Simulation summary

With rev-vdW-DF2, we obtain for Ni(tmeda)Cl2 adsorbed on Al/Ni-terminated NiAl(110) precovered with 5.5 C2H5 per nm² (1.64 nm² cell, tmeda: tetramethylethylenediamine) (remark: this method missed its lab check on clean surfaces; the layer has a lower arrangement that the search missed; the search may have missed a lower arrangement of the layer) a chemisorption or physisorption energy (negative if bound) of -0.98 eV and an adsorption energy relative to that on the clean surface (positive = destabilized) of 0.64 eV.

With ωB97M-V/SMD//B3LYP-D4, we obtain for aqueous Si-O scission with F⁻ as the etching species (Si(OSiH$_{3}$)(OH)$_{2}$-OSiH$_{3}$ cluster for SiO$_{2}$) (cluster-continuum, 1 added explicit waters, etchant at 1 M, addition–elimination via an adduct) (remark: this method missed its lab check; with so few waters the barrier may be far off) a gas-phase electronic component of the free-energy barrier at 25 °C of 3.8 kJ mol⁻¹, an implicit solvation contribution to the free energy barrier at 25 °C of 30.9 kJ mol⁻¹, a ΔZPE term of the free-energy barrier ΔG‡ at 25 °C of 2.5 kJ mol⁻¹, a thermal enthalpy part of the Gibbs energy barrier at 25 °C of -3.6 kJ mol⁻¹ and a −TΔS contribution to ΔG‡ at 25 °C of 12.2 kJ mol⁻¹.